Calculated properties

Compound & Case & Functional & Remark & Result \\
\hline
nitrided SiO2 film on a 4H-SiC(11-20) substrate & interstitial H (charge +1; 3.3 Å into the 4H-SiC from the interface; nearest its centre are H at 0.0 Å, C at 1.1 Å and Si at 1.8 Å) in a stack & PBEsol on HSE06 geometries & atoms' shifts narrowly missed their lab check; one small model of the interface & initial-state C 1s BE with the defect minus that without it, for one atom 1.1 Å from the defect center 1.55 eV; initial-state Si 2p BE with the defect minus that without it, for one atom 1.8 Å from the defect center 1.09 eV; initial-state Si 2p BE with the defect minus that without it, for one atom 2.0 Å from the defect center 0.77 eV; initial-state C 1s BE with the defect minus that without it, for one atom 2.0 Å from the defect center 0.70 eV; initial-state Si 2p BE with the defect minus that without it, for one atom 2.1 Å from the defect center 0.67 eV; initial-state C 1s BE with the defect minus that without it, for one atom 2.3 Å from the defect center 0.57 eV \\
dissociation of adsorbed HCOOH into adsorbed HCOO and H on Ru(0001) with 1.9 preadsorbed Cp ligands per nm² & periodic surface cell of 1.59 square nanometres & optB88-vdW//rev-vdW-DF2 & the same calculation in rev-vdW-DF2 missed its lab check on clean surfaces' barriers & forward activation barrier from the adsorbed reactant 0.13 eV; transition-state energy relative to the separately adsorbed products 1.49 eV \\